Calculated properties

Formula & Symmetry & Case & Method & Remark & Result \\
\hline
SnZnS$_2$ & Cm & - & HSE06+D3 & - & mean spacing of the layers 4.491 Å \\
MgHg$_2$ZnTe$_4$ & R3m & - & hybrid DFT (HSE06) & - & energy of formation -0.54 eV per atom \\
(001)-oriented CsVSe$_2$ surface & C2/c & film thickness 5.3 Å & DFT (r2SCAN) & - & mean distance to the nearest neighbour 2.657 Å; distance between the film's outermost nuclei 4.092 Å; shortest distance between two atoms 2.254 Å \\
HfPd$_2$P$_2$ & P$\bar{3}$m1 & neutral antisite Hf on the P sublattice, supercell size: 30 atoms, reference: pure elements & LAK & doubtful: it includes the strain energy of another functional's geometry & defect formation energy 2.31 eV \\
clinopyroxene CaFeGe$_2$O$_6$ & - & - & MACE-MPA-0 (machine-learned potential) & without LO-TO splitting & top optical phonon 769 cm⁻¹ \\
YBiO$_2$I$_2$ & P4mm & - & rVV10 & without LO-TO splitting & top optical phonon 450 cm⁻¹ \\
(110)-oriented Fe$_8$Co surface & I4/mmm & film thickness 11.9 Å & DFT (r2SCAN) & - & mean distance to the nearest neighbour 2.450 Å; distance between the film's outermost nuclei 10.10 Å; shortest distance between two atoms 2.416 Å \\
K$_2$HfZrO$_6$ & Cm & - & r2SCAN+rVV10 & doubtful: it includes the strain energy of another functional's geometry & energy of mixing from KHfO3 and KZrO3 in the C2/m structure -0.161 meV/atom \\
(010)-oriented Y$_2$PtGa$_2$ surface & C2/m & film thickness 8.5 Å & DFT (LDA) & doubtful: the cells may differ in a second way, such as a distortion that only some of them made, so their differences needn't come from the stated change & work function 3.58 eV \\
Ta$_2$V$_2$CN$_3$ & P3m1 & neutral C self-interstitial, supercell size: 32 atoms & DFT (r2SCAN) & - & largest shift of a host atom 1.439 Å \\
Ta2Rh2In & - & (001) film, about 8 Å thick (on the ordered crystal's own axes), with V for the outermost Ta & hybrid DFT (HSE06) & - & theoretical band gap 0.00 eV \\
La8P3Se5 & R-3m & neutral Se vacancy (site 2 of 3), 32-atom cell, from the pure elements & DFT (LDA) & doubtful: it includes the strain energy of another functional's geometry & defect formation energy 4.92 eV \\
LaYSi$_2$O$_7$ & C2 & - & DFT (PBEsol) & - & energy of formation -3.31 eV per atom \\
V$_3$W$_2$Al & P4/mmm & Ge incorporated on the Al sublattice, sublattice concentration 1/4 & r2SCAN+D3(BJ)-ATM+SOC & doubtful: the average over energy may be far from the value at the Fermi level itself, and can even change the other way & density of states within about 0.4 eV of the Fermi level 0.748 states/eV per atom \\
RhCuAl & Fmmm & - & DFT (r2SCAN) & - & lattice constant a 5.658 Å; lattice constant b 7.972 Å; lattice constant c 8.417 Å; density 6.769 g/cm³; mean distance to the nearest neighbour 2.483 Å; mean distance from Cu to its 10 nearest neighbours 2.741 Å \\
SnGeIn$_4$Te$_8$ & C2/m & - & optB88-vdW & - & density of states within about 0.4 eV of the Fermi level 0.292 states/eV per atom \\
(100)-oriented MgNiP surface & P4/nmm & film thickness 5.6 Å & DFT (r2SCAN) & - & density of states within about 0.2 eV of the Fermi level 0.597 states/eV per atom \\
ZnS & Cm & Co incorporated on the Zn sublattice (site 2 of 5), sublattice concentration 1/15 & DFT (LDA) & doubtful: it includes the strain energy of another functional's geometry & substitution energy 1.92 eV \\
NaHgF$_3$ & R3c & - & hybrid DFT (HSE06) & - & volume 15.2 Å³ per atom \\
Cu2ZnGeS2Se2 & Fmm2 & neutral Cu_S center, 40 atoms/cell & r2SCAN+D3(BJ)-ATM & - & theoretical gap between filled and empty levels 0.049 eV \\
(001)-oriented Ca$_2$Pd$_2$Au$_3$ surface & C2/m & film thickness 12.8 Å & hybrid DFT (HSE06) & - & theoretical band gap 0.00 eV \\
(110)-oriented Cd$_2$OS surface & Cmc2$_1$ & film thickness 3.5 Å & r2SCAN+SOC & - & ionization potential 6.02 eV \\
Sc$_4$Al$_3$N$_7$ & C2/m & neutral missing Al atom (site 1 of 2), supercell size: 42 atoms, reference: pure elements & hybrid DFT (HSE06) & doubtful: it includes the strain energy of another functional's geometry & defect formation energy 9.44 eV \\
Hf$_2$NiGeSi & C2/m & - & DFT (r2SCAN) & - & density of states within about 0.2 eV of the Fermi level 0.497 states/eV per atom \\
ZnGeWO6 & P-31c & - & GW (G0W0 from r2SCAN) & - & theoretical band gap 3.81 eV \\
Ba$_3$RuCu$_2$O$_9$ & P$\bar{3}$m1 & - & DFT (PBEsol) & - & density of states within about 0.4 eV of the Fermi level 0.514 states/eV per atom; spin polarisation near the Fermi level 27.84 %; largest spin moment on one atom 0.616 μB \\
BiSbOS2 & P4/nmm & P substituting for S (1-fold site), 12.5% P & rVV10 & doubtful & net spin moment of the cell 0.250 μB; largest spin moment on one atom 0.081 μB \\
ZrRhZnIn & F$\bar{4}$3m & W incorporated on the Zr sublattice, sublattice concentration 1/8 & MACE-MPA-0 (machine-learned potential) & - & substitution energy 2.83 eV \\
KInIBr$_2$ & P1 & - & DFT (LDA) & doubtful: it includes the strain energy of another functional's geometry & energy of formation -1.28 eV per atom \\
CaLu$_2$O$_4$ & Fd$\bar{3}$m & neutral missing O atom, supercell size: 28 atoms, reference: pure elements & DFT (LDA) & doubtful: it includes the strain energy of another functional's geometry & defect formation energy 7.10 eV \\
KIrSe2 & R-3m & - & DFT (r2SCAN) & - & hole mass (harmonic mean over directions) 0.855 m_e \\
Ti$_3$FeRu$_5$Si$_3$ & Imm2 & - & DFT (PBEsol) & - & energy of formation -0.88 eV per atom \\